{"compound": "orthorhombic Na3Sr2CaSb2Bi", "space_group": "Amm2", "method": "DFT-PBEsol", "reciprocal of the direction-averaged inverse hole effective mass [m0]": 0.227, "Voigt–Reuss–Hill shear modulus [GPa]": 22.54, "Young's modulus E in the Hill approximation [GPa]": 54.49, "Poisson's ratio (Hill)": 0.209, "polycrystalline longitudinal sound velocity [km s⁻¹]": 3.705}
{"compound": "tetragonal In4AlP3As2", "space_group": "I-4m2", "method": "DFT-PBEsol", "remark": "doubtful: it relaxed to a cell whose proportions differ from the given one's by over 8%", "reciprocal of the direction-averaged inverse hole effective mass [m0]": 0.111}
{"compound": "RbInSeS", "space_group": "P2/m", "method": "DFT-HSE06", "reciprocal of the direction-averaged inverse hole effective mass [m0]": 0.665, "formation energy referenced to the R-3m phases of RbInS2 and RbInSe2 [meV/atom]": 13.72}
{"compound": "orthorhombic FeOs3In12 intermetallic", "space_group": "Amm2", "method": "DFT-PBEsol", "remark": "doubtful: the gap is so narrow that the bands may be inverted", "reciprocal of the direction-averaged inverse hole effective mass [m0]": 0.564}
{"compound": "RaAs2O6", "space_group": "P-31m", "method": "BEEF-vdW", "reciprocal of the direction-averaged inverse hole effective mass [m0]": 2.403}
{"compound": "triclinic BaSr3La4N4Se4", "space_group": "P1", "method": "DFT-r2SCAN", "reciprocal of the direction-averaged inverse hole effective mass [m0]": 1.776, "formation energy referenced to the Pca21 phases of BaLaNSe and SrLaNSe [meV/atom]": 10.38}
{"compound": "rhombohedral zinc aluminum gallium selenide (Zn2Al3GaSe8)", "space_group": "R-3m", "method": "DFT-r2SCAN", "reciprocal of the direction-averaged inverse hole effective mass [m0]": 0.523, "Voigt–Reuss–Hill shear modulus [GPa]": 37.31, "Young's modulus E in the Hill approximation [GPa]": 96.12, "highest Γ-point phonon frequency of the simulation cell [cm^-1]": 371.7, "formation energy referenced to the Fd-3m phases of ZnGa2Se4 and ZnAl2Se4 [meV/atom]": 0.662, "Poisson's ratio (Hill)": 0.288}
{"compound": "tetragonal cadmium zinc tin arsenide (CdZnSn2As4)", "space_group": "I-4", "method": "TASK", "reciprocal of the direction-averaged inverse hole effective mass [m0]": 0.095}
{"compound": "triclinic HgHI", "space_group": "P1", "system": "2D slab, layer number N = 1", "method": "HSEsol", "remark": "doubtful", "reciprocal of the direction-averaged inverse hole effective mass [m0]": 3.071}
{"compound": "InAlS2", "space_group": "P-1", "method": "WC", "remark": "doubtful: the gap is so narrow that the bands may be inverted", "reciprocal of the direction-averaged inverse hole effective mass [m0]": 0.470}
{"compound": "rhombohedral magnesium hafnate", "space_group": "R-3", "method": "SCAN", "remark": "doubtful", "reciprocal of the direction-averaged inverse hole effective mass [m0]": 2.098}
{"compound": "monoclinic cesium titanium telluride (CsTiTe2)", "space_group": "C2/c", "method": "r²SCAN+SOC", "remark": "doubtful", "reciprocal of the direction-averaged inverse hole effective mass [m0]": 4.303}